First-principles data

DFT-LDA gives tetragonal PbTiO3 (P4mm) (-1.6% biaxial strain in the (001) plane) a calculated band gap of 1.52 eV. SCAN predicts that GaB3P4 (P-43m) has a calculated band gap of 0.63 eV. DFT (PBE) predicts that rocksalt yttrium monosulfide (Fm$\bar{3}$m) (uniaxial strain ε = +2% along [110]) has a calculated band gap of 0.00 eV. Experiment gives unstrained YS (Fm-3m) a band gap of 0 eV (a metal, no gap). HSE03 gives cassiterite (tin dioxide) (biaxial ε$_{∥}$ = -1.5%, (001) plane) a calculated band gap of 2.65 eV. Experimentally, unstrained SnO2 (rutile, P42/mnm) has a band gap of 3.6 eV (direct, low temperature). mBJ predicts that zincblende SiGe (at 2 GPa) has a calculated band gap of 1.14 eV. When Si0.5Ge0.5 (alloy, amorphous) is measured, the optical gap is 1.43 eV (film, hydrogenated a-Si,Ge:H, about 50 at.% Ge, magnetron sputtered, Tauc plot). HSE06@PBE predicts that vacancy-ordered double perovskite cesium tin(IV) chloride has a calculated band gap of 4.03 eV. As measured, it has a band gap of 3.9 eV (vacancy-ordered double perovskite). AM05 predicts that LiAg$_{2}$Ge (Fm$\bar{3}$m) has a calculated band gap of 0.00 eV. HSE06@PBE predicts that β-gallium(III) oxide has a calculated band gap of 3.99 eV. Experiment gives it a band gap of 4.87 eV (single crystal).